compound  space group  system  theory  result
tetragonal Ba₅AgZn₄  P4/mmm  (110) facet, 11.3 Å slab  r²SCAN  γ_surf 0.46 J/m²
tetragonal MgAu₅Al  P4/mmm  Au-site Ag (12-fold site), 1-in-20 replacement  r²SCAN  density of electronic states g(E) within roughly 0.4 eV on either side of the Fermi level 0.270 states/eV per atom
tetragonal Mn₂Fe₂Co  I4/mmm  Mn-site Re, 1-in-10 replacement  optB88-vdW  density of electronic states g(E) within roughly 0.4 eV on either side of the Fermi level 1.222 states/eV per atom; spin polarization P close to the Fermi level 11.17 %; total spin moment per cell 42.93 Bohr magnetons; largest local magnetic moment (spin contribution) 2.477 Bohr magnetons
tetragonal LiCuAg₂Cl₄  I4̄2m  -  HSE  theoretical band gap 2.74 eV